First-principles data

1. m-hafnium(IV) oxide, vacancy–vacancy complex (V_O–V_O), 4-fold Hf-coordinated O site (mean distance 2.20 Å) and 4-fold Hf-coordinated O site (mean distance 2.20 Å), total magnetic moment 0 μB for q = 0 and 1 μB for q = -1, metastable configuration for q = 0: hybrid DFT (HSE06) mass-weighted displacement ΔQ between the charge states (0/-1) 2.39 amu^½ Å, largest displacement of an atom between the charge states (0/-1) 0.10 Å
2. tetragonal polymorph of Hf0.5Zr0.5O2 (P42/nmc) with 6.25% of its cation sites taken by Mg and 6.25% by W, fully relaxed, single Hf14Zr14Mg2W2O64 SQS: r2SCAN+rVV10 (remark: the tetragonal cell is distorted, and is tetragonal only on average) effective coordination number of Mg 5.4, mean bond length of Mg 2.109 Å, effective coordination number of Hf 6.4, mean bond length of Hf 2.126 Å, effective coordination number of Zr 6.4, mean bond length of Zr 2.135 Å
3. reactant complex of the gas-phase oxidative addition Rh(C2H4)(acac) + N2H4 → Rh(C2H4)(acac)(NH2)2, singlet; acac: acetylacetonate: PW6B95-D3(BJ)//ωB97X-D3(BJ) (remark: not checked against measurements) enthalpy at 298 K relative to the separated reactants -149.2 kJ/mol
4. amorphous In-Zn-O with In:Zn = 5:1, O atom (bonded to 3 In; 3.62 Å from the defect) at interstitial H (charge +1; as a hydroxyl; nearest metals Zn at 2.5 Å, Zn at 2.5 Å, In at 2.7 Å, In at 2.7 Å and In at 2.8 Å): DFT (r2SCAN) (remark: not checked against measurements; a learned potential made the glass; without the cell's charged background, about 0.2 eV higher per unit of positive charge; with the core hole its sign may differ) initial-state O 1s binding-energy shift (relative to its element's mean in the defect-free film) -0.18 eV, initial-state O 1s binding-energy shift (relative to the same atom without the defect) 0.02 eV
5. wurtzite gallium mononitride, phosphorus–fluorine complex (P_N–F_N), charge +1, spin 1/2, about C1 symmetry, nucleus: Ga with 3 N at 1.91 to 1.94 Å, 2.96 Å from the atom with the most spin: hybrid DFT (HSE06) (remark: this charge is never the stable one) quadrupole coupling eQVzz/h of ⁶⁹Ga 62.5 MHz, field-gradient asymmetry η 0.13, net spin on the atom (in its Voronoi cell) 0.155 electrons, net s spin on the atom (in its PAW sphere) 0.020 electrons, net p spin on the atom (in its PAW sphere) 0.058 electrons, net d spin on the atom (in its PAW sphere) 0.011 electrons
6. wurtzite zinc monoxide, rhodium substituting for zinc (Rh_Zn), charge +2, spin 1/2, about Cs symmetry, nucleus: Rh with 5 O at 1.89 to 2.05 Å, part of the defect and with the most spin: DD-PBE0 on HSE06 geometries (remark: transition-metal guests' couplings missed their lab check; the orbital term is left out, and may be large) isotropic ¹⁰³Rh hyperfine coupling a 48.6 MHz, axial ¹⁰³Rh hyperfine coupling b (A∥ = a + 2b) 24.3 MHz
7. clean anatase TiO2(101), surface Ti atom (bonded to 5 O, and to N of the adsorbate; 0.7 Å below the adsorbate-free surface's top heavy atom; one of 2 alike) beside intact adsorbed SiH(NMe2)3, coverage 0.86 × 10¹⁴ cm⁻²: PBEsol ΔSCF on r2SCAN+rVV10 geometries (remark: its lab check passed, but had no case like this; its calibration, in a metal, may not carry over; at best metastable, as a reacted form is lower; less sure, as electrons probably drifted into a level that the hole pulls down; less sure for a transition metal in a compound) core-level Ti 2p3/2 binding energy (from the vacuum level of the adsorbate-free surface, calibrated to one measured line) 462.88 eV
8. Nb_6/TiN(111)-Ti (clean surface, Ti-terminated), lowest total energy among the structures sampled, no cluster-surface reaction: DFT-PBEsol (remark: the same calculation in r2SCAN+rVV10 missed its lab check; a larger cell may hold a lower, longer shape; the program warned about an electronic state; the slab's magnetism may be an artefact) binding energy per atom against free atoms (positive if bound) 7.01 eV
9. ZrSiO4 (I41/amd), N on O's site next to P on Si's site, charge -2: DFT (r2SCAN) Bader charge of O (mean over 3 atoms 3.3 Å from the defect's centre) -1.47 e, Bader charge of Zr (one atom 3.4 Å from the defect's centre) 2.71 e, Bader charge of O (one atom 3.5 Å from the defect's centre) -1.50 e, Bader charge of O (one atom 3.8 Å from the defect's centre) -1.49 e, Bader charge of Zr (one atom 4.2 Å from the defect's centre) 2.67 e, Bader charge of O (one atom 4.4 Å from the defect's centre) -1.51 e
10. gas-phase reaction Ru(cyclo[CHCHCHCHN])(EtCp) + Si(OH)3(Si(OH)3) → Ru(cyclo[CHCHCHCHN])(Si(OH)3) + Si(OH)3(cyclo[C(CH2CH3)CHCHCHCH]), second reactant: a molecular model of an oxygen vacancy, which is an Si-Si bond; surface modeled: silica: transition-state theory with Eckart tunneling on PW6B95-D3(BJ)//ωB97X-D3(BJ) (remark: not checked against measurements; in ωB97M-V at 300 °C it's limited by the products' separation, so only an upper bound; the new group bends back onto the metal, which a surface may not allow) log10 of the rate constant in cm³ molecule⁻¹ s⁻¹ (100 °C, high-pressure limit) -49.8, log10 of the rate constant in cm³ molecule⁻¹ s⁻¹ (200 °C, high-pressure limit) -41.0, log10 of the rate constant in cm³ molecule⁻¹ s⁻¹ (300 °C, high-pressure limit) -35.4, log10 of the rate constant in cm³ molecule⁻¹ s⁻¹ (400 °C, high-pressure limit) -31.4
11. amorphous indium gallium zinc oxide with an atomic ratio of In:Ga:Zn = 3:2:1, O atom (neighbours Ga at 1.92 Å (which has 4 O), Ga at 1.96 Å (4 O), Ga at 1.97 Å (4 O), In at 2.45 Å (6 O); 2.22 Å from the defect) at an O vacancy (charge +2; the missing O was bonded to 1 In and 2 Ga; nearest metals Ga at 1.9 Å, Ga at 2.1 Å, In at 2.1 Å, In at 3.3 Å and Ga at 3.5 Å), spectral broadening 1 eV, measured ZnO peak used as the energy calibration standard: r2SCAN with half a core hole (remark: such values missed their lab check; a learned potential made the glass; includes a lasting rearrangement of the glass) onset of the O K-edge absorption (where the cross-section reaches 0.25 Mb) 532.62 eV, centroid of the O K-edge absorption (over 528 to 548 eV) 538.92 eV, peak energy of the O K-edge absorption (1st of 4 peaks) 534.8 eV, peak energy of the O K-edge absorption (2nd of 4 peaks) 536.7 eV, peak energy of the O K-edge absorption (3rd of 4 peaks) 543.0 eV, peak energy of the O K-edge absorption (4th of 4 peaks) 545.5 eV
12. an extra B atom in amorphous Ti35Al15N50, in one cell, at the most stable site, with nearby atoms N 1.44, N 1.46, N 1.53, Ti 2.39, Al 2.41 Å away, without zero-point energy: DFT (r2SCAN) (remark: not checked against measurements; the glass itself settled at a site, which makes this unsure; a most stable site has a host atom moved to another place, and a lower one may have been missed; a learned potential made the glass) solution energy at the most stable site (per atom, from α-rhombohedral B) -0.99 eV
13. a shorted capacitor of wurtzite ZnO (0001) between N-ended WN(0001) electrodes, 8 cation planes thick, NiAs-type WN strained to fit the film, abrupt single-domain model, at the interface that the polarization points away from: r2SCAN+rVV10 (remark: not checked against measurements; an electrode reconstructed) distance from the film's outermost cations to the electrode's first plane 2.95 Å, buckling of the electrode's first plane 0.32 Å, Bader charge of the nearer half of the electrode 2.29 e/nm², mean Bader charge of the film's outermost O -1.21 e, greatest height of the film's O beyond its outermost cations 0.51 Å
14. dmbd adsorbed on Al/Ru-terminated RuAl(110), dmbd: 2,3-dimethylbutadiene: r2SCAN+rVV10//rev-vdW-DF2 (remark: the same calculation in rev-vdW-DF2 missed its lab check; the slab's lower magnetic state isn't used) adsorption energy (negative if bound) -2.45 eV, formation energy (against CH4(g) and H2(g)) 4.07 eV
15. glassy Ga2O3, O atom (bonded to 3 Ga at 1.84 to 2.06 Å), defect-free, melt-quenched sample 7: HSE06 on r2SCAN geometries (remark: such values missed their lab check; a learned potential made the glass) quadrupole coupling C_Q of ¹⁷O 5.22 MHz
16. m-zirconium(IV) oxide, vacancy–lanthanum complex (V_O–La_Zr), charge -2, spin 1/2, on the O site with 3 Zr at a mean 2.09 Å, about C1 symmetry, nucleus: La with 7 O at 2.26 to 3.16 Å, part of the defect, 3.57 Å from the atom with the most spin: r2SCAN on HSE06 geometries (remark: hardly checked against measurements for such a metal; the isotropic part lacks core polarization) isotropic ¹³⁹La hyperfine coupling a 6.95 MHz, axial ¹³⁹La hyperfine coupling b (A∥ = a + 2b) 6.58 MHz